Simulation summary

[LDA] Zr2Nb2N3 (#139), uniaxially strained by +3.6% along [110], zero transverse strain: electronic DOS in a window of about ±0.2 eV centered on the Fermi energy = 0.480 states/eV per atom
[LAK] Ni3Ta (#139), lattice fixed to that of TaPd3: electronic DOS in a window of about ±0.2 eV centered on the Fermi energy = 0.466 states/eV per atom, avg. Fermi velocity vF = 3.795 10⁵ m/s, largest atomic spin magnetic moment = 0.000 Bohr magnetons